Computed values

Task: estimate the AM05 result for Ta7Ni6 in R-3m, No. 166.
Answer: density of states within about 0.4 eV of the Fermi level 0.926 states/eV per atom

Q: What does HSE06 give for Lu3O8 in P-62m?
A: The density of states within about 0.4 eV of the Fermi level is 0.415 states/eV per atom.

Q: What does BEEF-vdW give for FeIr3 in Pm-3m, No. 221 (+2.25% equibiaxial strain in (111), other strain components zero)?
A: The density of states within about 0.4 eV of the Fermi level is 1.115 states/eV per atom and the largest spin moment on one atom is 2.688 μB.

Task: estimate the r²SCAN result for Sc3As2Se in P63/mmc.
Answer: density of states within about 0.4 eV of the Fermi level 0.316 states/eV per atom

Task: estimate the LDA result for NiCo3Si8 in Cmmm, No. 65 (-2.4% biaxial strain parallel to (001)).
Answer: density of states within about 0.4 eV of the Fermi level 0.270 states/eV per atom, energy relative to the unstrained cell 15.93 meV/atom and mean in-plane stress, positive in tension -9.266 GPa

Task: estimate the WC result for CoRh3Bi4P4 in P1, No. 1 (remark: doubtful: the average over energy may be far from the value at the Fermi level itself, and can even change the other way).
Answer: density of states within about 0.4 eV of the Fermi level 0.280 states/eV per atom

Task: estimate the PBEsol result for Fe3Au8 in C2/m, No. 12 (FM spin arrangement) (remark: doubtful: the average over energy may be far from the value at the Fermi level itself, and can even change the other way).
Answer: density of states within about 0.4 eV of the Fermi level 0.839 states/eV per atom

Q: What does r²SCAN give for Hf4Fe4Cu2Rh2AlIn3 in Fmm2?
A: The density of states within about 0.4 eV of the Fermi level is 0.640 states/eV per atom, the spin polarisation near the Fermi level is -9.89 % and the largest spin moment on one atom is 2.164 μB.